Compound; Space group; System; observed; Functional; Remark; Result
Al2Cu4AgNi; R3m, rhombohedral; (11-20) slab, slab thickness = 10.3 Å; -; EAM (force field); -; surface energy 1.28 J/m²
Ti5WRu4; P4/mmm; (110) surface, 8.6 Å film; -; r²SCAN; -; surface energy 2.82 J/m²
MoIr2Co; I4/mmm; (100) surface, 5.7 Å film; -; vdW-DF-cx; doubtful: it includes the strain energy of another functional's geometry; surface energy 3.86 J/m²
Pb2U; Cmmm, orthorhombic; (100) slab, slab thickness = 9.0 Å; -; GGA-PBEsol; doubtful: the result may have an error that comes from the set-up or the analysis; largest spin moment on one atom 1.005 μB
MoTaS3Te; P2/m, monoclinic; ultrathin sheet, 2L; -; r2SCAN+rVV10; -; density of states within about 0.2 eV of the Fermi level 0.488 states/eV per atom
Sc2SbAsO8; P-1, triclinic; -; -; LAK; -; energy of mixing from ScSbO4 and ScAsO4 in the P21/c structure 7.758 meV/atom
D03 GaFe3; -; substitutional Ti impurity at the Fe site (next to 4 Fe and 4 Ga), substituted fraction x = 1/24; -; GGA-PBEsol; -; "lattice constant a 5.688 Å; mean distance from the doped site to its 8 nearest neighbours 2.528 Å; change in volume per atom 1.141 %"
LaCu4Ga6; P-6m2; Pb substituting for Ga (12-fold site), 1 in 18; -; GGA-PBEsol; -; substitution energy 1.29 eV
Al3Co; P42/mnm, tetragonal; neutral Co vacancy, simulation box of 32 atoms; -; r²SCAN; -; "mean outward shift of the defect site's first shell of neighbours -0.059 Å; largest shift of a host atom 0.130 Å"
Pd2Mo; Cmcm, orthorhombic; (100) slab, slab thickness = 4.1 Å; -; vdW-DF3-opt1; -; work function 5.46 eV
Ag3MnSe4; I-42m, tetragonal; (100) slab, slab thickness = 8.8 Å; -; r2SCAN+rVV10; doubtful: it includes the strain energy of another functional's geometry; surface energy 0.40 J/m²
Ni3Fr2Te4; Fmmm, orthorhombic; -; -; GGA-PBEsol; -; electron effective mass 0.71 electron masses
Bi2NiF8; -; ultrathin sheet; -; LDA+U; -; electron affinity 5.26 eV
PbCl2 (lead(II) chloride); Fm-3m, cubic; neutral Cl self-interstitial, 24-atom cell, Pb-rich growth conditions; -; r2SCAN+rVV10; doubtful: the cell, or its vacuum, may be too small for this result; formation energy 2.60 eV
Sr2ZrTiO6; I4/m; (100) surface, 5.6 Å film; -; r²SCAN; -; ionization energy 5.65 eV
FeCo3Pd2; P3m1; -; -; HSE; doubtful: it includes the strain energy of another functional's geometry; formation energy -0.14 eV per atom
AgYSSe; P21, monoclinic; (100) slab, slab thickness = 12.5 Å; -; N12-SX; -; computed band gap 2.48 eV
V5B2C; I4/mcm, tetragonal; neutral B self-interstitial, simulation box of 32 atoms; -; GGA-PBEsol; -; density of states within about 0.4 eV of the Fermi level 0.415 states/eV per atom
cubic STO; Pm-3m, cubic; substitutional W impurity at the Ti site, substituted fraction x = 1/8; -; DFT-LDA; doubtful: the moment doesn't fit the electron count, so bands are partly filled on this k-mesh; "net spin moment of the cell 0.707 μB; largest spin moment on one atom 0.203 μB"
ZnCo2Si; Fm-3m, cubic; -; -; GGA-PBEsol; -; density of states within about 0.4 eV of the Fermi level 0.600 states/eV per atom
Bi3In4Au3; P3m1, trigonal; (11-20) slab, slab thickness = 4.4 Å; -; HSE; -; ionization energy 4.21 eV
Ni3Hf4P8; P-4m2, tetragonal; substitutional Se impurity at the P site (site 3 of 4), 6.25% Se-doped; -; r²SCAN; -; density of states within about 0.4 eV of the Fermi level 0.396 states/eV per atom
ilmenite cadmium metastannate; -; neutral Cd self-interstitial, simulation box of 40 atoms; undoped CdSnO3 (ilmenite, R-3): band gap 3.07 eV; r²SCAN; -; "computed widest gap near the Fermi level 1.450 eV; computed gap between filled and empty levels 0.000 eV"
Zn3CdSe3Te; R3m, rhombohedral; substitutional Ga impurity at the Cd site, substituted fraction x = 1/4; -; r²SCAN; -; substitution energy 1.29 eV